| crystal | space group | case | observed | method | result |
|---|---|---|---|---|---|
| Co-Pt-Ag-Cu compound CoPtAgCu | Pmm2 | - | - | PBEsol+SOC | density of states within about 0.2 eV of the Fermi energy 1.038 states/eV per atom; highest spin magnetic moment among all atomic sites 1.750 Bohr magnetons; largest orbital moment magnitude on any atom 0.163 Bohr magnetons |
| Co-Pd-Fe compound Co2PdFe2 | C2/m | - | - | PET-OMat-S (machine-learned potential) | volume per atom 12.3 Å^3/atom |
| CoLiC4O4 | I-4m2 | - | - | GGA-PBEsol | volume per atom 13.3 Å^3/atom |
| TlIBr6 | R-3m | - | - | r2SCAN meta-GGA | electron effective mass 0.44 m0 |
| AmOBr | - | 2D form, +2.25% biaxial strain in its plane | - | TM | highest spin magnetic moment among all atomic sites 5.986 Bohr magnetons |
| aluminum titanium oxide Al2TiO5 | Pnnm | - | - | r2SCAN meta-GGA | electron effective mass 2.22 m0 |
| LaAuO2 | Pnnm | - | - | MACE-MPA-0 (machine-learned potential) | formation enthalpy -2.17 eV/atom |
| indium antimonide InSb | R-3m | - | InSb (zincblende, F-43m): bulk modulus 47 GPa | GGA-PBEsol | bulk modulus K 56 GPa |